Calculations on the tetragonal NaLuO2 (001) surface (space group I41/amd, #141) (thickness t = 5.0 Å) with PBE yield a surface energy γ of 0.87 J/m².

With PBE, we obtain for the monoclinic ordered Hf0.5Zr0.5Si (010) surface (space group P21/m, #11) (thickness t = 3.8 Å) a surface energy γ of 1.89 J/m².

Calculations on the tetragonal ZrCuSiAs (100) surface (space group P4/nmm, #129) (thickness t = 7.3 Å) with PET-MAD-S 1.6 (machine-learned potential) yield a surface energy γ of 1.73 J/m².

Calculations on the tetragonal AlCu (110) surface (space group P4/mmm, #123) (thickness t = 15.8 Å) with PBE (remark: doubtful: it includes the strain energy of another functional's geometry) yield a surface energy γ of 0.98 J/m².